{"compound": "amorphous InGaZnO4 (cooled at 3 K/ps)", "system": "In atom (bonded to 5 O and 1 H; to 5 O without the defect; 2.44 Å from the defect) at an O vacancy holding one H (charge -1; as H on metal; the missing O was bonded to 1 In, 1 Ga and 2 Zn; nearest metals Ga at 1.7 Å, Zn at 1.9 Å, In at 2.4 Å, Zn at 2.5 Å and Ga at 3.5 Å)", "method": "LAK on r²SCAN geometries", "remark": "such values missed their lab check, which had only other elements; a learned potential made the glass; it may ionize in a larger cell; metals trap two of the electrons, and in HSE06 such forms are almost never as stable as charge +1", "quadrupole coupling C_Q of ¹¹⁵In [MHz]": -210}